{"compound": "ZnGeAsP", "space_group": "I212121", "method": "AMSET without the carriers' screening of phonons (r²SCAN's bands fitted to HSE06's, with spin-orbit coupling)", "peak power factor with holes at 600 K by AMSET along the best axis [μW/(cm K²)]": 49.1, "conductivity with 10¹⁹ holes per cm³ at 600 K by AMSET [S/cm]": 144, "mobility with 10¹⁹ holes per cm³ at 600 K by AMSET [cm²/(V s)]": 90}
{"compound": "rhenium ditelluride", "space_group": "P-1, no. 2", "method": "AMSET without the carriers' screening of phonons (r²SCAN's bands fitted to HSE06's, with spin-orbit coupling)", "peak power factor with holes at 600 K by AMSET along the best axis [μW/(cm K²)]": 42.6, "conductivity with 10¹⁹ holes per cm³ at 600 K by AMSET [S/cm]": 51, "mobility with 10¹⁹ holes per cm³ at 600 K by AMSET [cm²/(V s)]": 32}